hydrogen-terminated germanium (111) with one Ge-H bond per top-layer atom, etch step (*Ge)GeCl3 + HCl(g) → *GeH + GeCl4(g) (HCl breaking the last Ge-Ge back bond), 1.25 nm² surface cell; r2SCAN+rVV10; Ge-Cl distance at the transition state (a bond that the reaction forms) 2.65 Å; Ge-H distance at the transition state (a bond that the reaction forms) 1.92 Å; scissile Cl–H bond length in the transition structure 1.83 angstrom; scissile Ge–Ge bond length in the transition-state geometry 2.97 angstrom; ν_imag(TS) (lower bound) 900 cm⁻¹